Simulation summary

Within PBEsol, neutral $\mathrm{V_{Pt}}$ (next to 8 Al and 2 Cu) in RuPt$_2$CuAl$_8$ (P422, tetragonal) (24-atom cell) is found to have an electronic density of states near the Fermi level (within about 0.4 eV) of 0.443 states/eV per atom.
$\mathrm{Co_{Ni}}$ in ZrNiB$_4$ (Cmmm, orthorhombic) (1 in 4) was studied in HSE12s+SOC, where its electronic density of states near the Fermi level (within about 0.4 eV) equals 0.197 states/eV per atom.